DFT results

bare W(110), reaction HfI4 → HfI3* + I* at a full inhibitor layer of acetic acid (bound by AcOH → C2H3O2* + ½ H2; 7.4 per nm²), less one molecule per cell,, 1.48 nm² cell, gas at 10 Pa by transition-state theory on optB88-vdW//r2SCAN+rVV10 (remark: not checked against measurements; the inhibitors move aside, over an unknown barrier; the product can fall back, so it assumes a further step that takes 1 s; with estimated vibrations) → log10 of the net rate per site in s⁻¹, ignoring competing reactions (150 °C) -26.3, log10 of the net rate per site in s⁻¹, ignoring competing reactions (250 °C) -24.0, log10 of the net rate per site in s⁻¹, ignoring competing reactions (350 °C) -22.4
a-SiO2 slab with 4.1 surface OH per nm², reaction MoOF4 → MoOF3* + F* (opening one of the surface's Si-O bonds), 1.45 nm² cell, gas at 10 Pa by transition-state theory on rev-vdW-DF2//r2SCAN+rVV10 (remark: this method missed its lab check on sticking probabilities; one patch of a glass that a learned potential made; the product can fall back, so it assumes a further step that takes 1 s; the slab has a lower form; with estimated vibrations) → log10 of the net rate per site in s⁻¹, ignoring competing reactions (150 °C) -0.4, log10 of the net rate per site in s⁻¹, ignoring competing reactions (250 °C) -2.4, log10 of the net rate per site in s⁻¹, ignoring competing reactions (350 °C) -4.3, log10 of the net rate per site in s⁻¹, ignoring competing reactions (450 °C) -5.6